MoCo (P4/mmm), on the lattice of MoIr | LDA (VWN) | density of electronic states g(E) within roughly 0.2 eV on either side of the Fermi level: 0.872 states/eV per atom | mean magnitude of the group velocity on the Fermi surface: 4.184 10⁵ m/s | largest local magnetic moment (spin contribution): 0.000 Bohr magnetons